Simulation summary

Formula & System & Method & Remark & O 1s BE shift (initial state only) vs. mean O BE of the defect-free film [eV] & Initial-state contribution to the O 1s binding energy shift, referenced to the same atom with no defect present [eV] \\
\hline
amorphous InGaZnO$_4$ (a-InGaZnO$_4$) & O atom (bonded to 3 In; 2.87 Å from the defect) at interstitial H (charge -1; as H on metal; nearest metals Zn at 1.6 Å, In at 2.0 Å, Zn at 2.5 Å, Zn at 2.5 Å and Ga at 3.0 Å) & r2SCAN & not checked against measurements; a learned potential made the glass; usually not the lowest form at this charge; without the cell's charged background, about 0.2 eV higher per unit of positive charge; with the core hole its sign may differ & -0.31 & 0.00 \\